Task: estimate the LAK on r2SCAN geometries result for a Ga atom (bonded to 4 O; 3.37 Å from the defect) at an O vacancy (charge +2; the missing O was bonded to 3 Ga; nearest metals Ga at 1.9 Å, Ga at 2.6 Å, Ga at 2.8 Å, Ga at 3.0 Å and Ga at 3.0 Å) in a-GaZnO (Ga:Zn = 5:1) (remark: such values missed their lab check; a learned potential made the glass; includes a lasting rearrangement of the glass).
Answer: ⁷¹Ga quadrupole coupling C_Q (eQV_zz/h) -14.2 MHz

Task: estimate the rev-vdW-DF2 result for the reaction AlH2(Me-amd)* → AlH2* + Me-amd* on Cu(111) (Me-amd: N,N'-dimethylacetamidinate) (remark: this method puts whole depositions too far uphill).
Answer: energy of reaction with all species adsorbed separately 0.59 eV

Q: What does DD-PBE0 on HSE06 geometries give for a Na atom occupying a Zn lattice site complexed with an O vacancy in ZnO (charge 0, spin 1/2, about Cs symmetry, nucleus: O with 4 Zn at 1.93 to 2.01 Å, 3.24 Å from the atom with the most spin, mean of 2 alike) (remark: this charge is never the stable one)?
A: The ¹⁷O isotropic hyperfine coupling constant is -23.0 MHz, the electron–nuclear dipolar coupling constant T for ¹⁷O (A∥ = A$_{iso}$ + 2T) is -4.65 MHz, the ¹⁷O NQCC is -0.74 MHz and the spin density integrated over the atom's Voronoi cell is 0.030 electrons.

Task: estimate the r2SCAN on r2SCAN+rVV10 geometries result for an O atom (bonded to C, and to Ti of the surface) of intact adsorbed MeCHO on hydroxyl-covered anatase TiO$_{2}$(001) with a terminal OH density of 4.7 × 10¹⁴ cm⁻² (coverage 0.78 per nm²) (remark: the real surface's full reconstruction is left out; at best metastable, as a reacted form is lower).
Answer: O Bader charge (ground state) -1.18 e

Q: What does r²SCAN give for the 12 O atoms (those within 4 Å of the defect) at an O vacancy (charge 0; the missing O was bonded to 3 In and 1 Zn; nearest metals Zn at 1.6 Å, In at 2.1 Å, In at 2.3 Å, In at 2.8 Å and In at 2.9 Å) in amorphous 5:1:6 indium-gallium-zinc oxide (remark: not checked against measurements; a learned potential made the glass)?
A: The mean O 1s ΔBE (initial state, same atoms, defective minus defect-free) is 0.03 eV.

Task: estimate the HSE06 ΔSCF on r2SCAN geometries result for a Zn atom (with a share of the trapped electrons; neighbours O at 2.01, 2.01 and 2.23 Å; nearest metal Ga at 2.49 Å; 1.6 Å from the defect) at an O vacancy (charge 0; the missing O was bonded to 2 Ga and 1 Zn; nearest metals Zn at 1.6 Å, Ga at 1.7 Å, Ga at 2.4 Å, Ga at 3.1 Å and Ga at 3.2 Å) in a-GaZnO (Ga:Zn = 2:1) (remark: not checked against measurements; a learned potential made the glass).
Answer: Zn 2p core-level binding energy shift relative to the Zn average in the defect-free film 0.28 eV

Q: What does RPBE on r2SCAN geometries give for Be impurity in WSi$_{2}$ in I4/mmm (rich limits set by the pure elements or spontaneous vacancies, ignoring other compounds) (remark: the same calculation in r2SCAN missed its lab check; may not be converged with the cell's size; this route is in doubt)?
A: The equilibrium E$_{a}$ for Si-vacancy-assisted diffusion from the ground-state site, W-rich is 2.34 eV and the activation energy for Si-vacancy-mediated diffusion at equilibrium under Si-rich conditions, referenced to the most stable site is 2.79 eV.

Task: estimate the HSE06 on r2SCAN+rVV10 geometries result for a monolayer of NbOI$_{2}$-structured NbOClI with its Cl above and its I below (in a form with no polar shift, on the polar form's lattice) (remark: not checked against measurements).
Answer: total energy with respect to the polar structure 59.57 meV per 8-atom cell

Task: estimate the HSE06 result for a regular Si-Si bond with added 2 H near the interface of SiO2 on Si0.75Ge0.25(001) strained to Si (1.5 Å into the Si0.75Ge0.25 from interface 1) (remark: one site in one model; one charge is only metastable; includes a wider rearrangement of the stack; its depth differs with its charge; this method missed its lab check).
Answer: (+1/0) charge transition level above the VBM of Si$_{0.75}$Ge$_{0.25}$ -0.29 eV

Task: estimate the PBEsol on HSE06 geometries result for a Zr atom occupying a Si lattice site complexed with interstitial Na in α-quartz SiO$_{2}$ in P3$_{2}$21 (charge 0, spin 1/2, about C1 symmetry, nucleus: O with 1 Si at 1.58 Å, 1 Zr at 2.06 Å and 1 Na at 2.14 Å, 2.06 Å from the atom with the most spin) (remark: this charge is never the stable one).
Answer: ¹⁷O isotropic hyperfine coupling constant -18.6 MHz, electron–nuclear dipolar coupling constant T for ¹⁷O (A∥ = A$_{iso}$ + 2T) -2.71 MHz, ¹⁷O NQCC -3.31 MHz and spin density integrated over the atom's Voronoi cell 0.047 electrons

Task: estimate the PBEsol ΔSCF on r2SCAN+rVV10 geometries result for a surface Hf atom (bonded to 6 O; 0.9 Å below the adsorbate-free surface's top heavy atom) beside reacted SiMe3(NHSiMe3) (split into C3H10NSi (on Hf) and C3H9Si (on O)) on pristine monoclinic HfO$_{2}$(001) (coverage 0.95 per nm²) (remark: its lab check passed, but had no case like this; the surface is metastable, as it has a lower form; other products may be lower; less sure for a transition metal in a compound).
Answer: XPS chemical shift of Hf 4f7/2 from the substrate component -0.14 eV

Q: What does RPBE on r2SCAN geometries give for interstitial La in amorphous W$_{4}$N (relaxed from the largest voids, mean over sites) (remark: not checked against measurements; a learned potential made the glass)?
A: The formation energy in the La-rich limit (bulk La reference) is 1.73 eV.